Calculated properties

r2SCAN+rVV10 run on otherwise clean GaSb(110) surface, reaction AsH2* + H* → AsH* + H2(g) (elimination from an adsorbed fragment; the group's H leaves with the other site's H) at two bonded surface atoms (Ga-AsH2 and Sb-H), A = 1.58 nm² per surface cell (remark: not checked against measurements; the path's product lies well above the lowest) finished: reaction energy (to the separated products) = 0.47 eV, reaction energy (to the adsorbed products, before desorption) = 0.43 eV, desorption energy of the gaseous product = 0.04 eV
RPBE//rev-vdW-DF2 run on the reaction CHN(C)CHCHN* → CHCHN* + CHNC* on Co/Si-terminated CoSi2(110) (remark: not checked against measurements; the surface itself rearranges) finished: reaction energy (each species adsorbed separately) = -0.68 eV